Q: What does DFT-r2SCAN give for NiCa2N2 (#12) (under uniaxial strain of +0.5% in the [010] direction)?
A: The D(E) averaged from about 0.2 eV below to about 0.2 eV above EF is 0.245 states/eV per atom.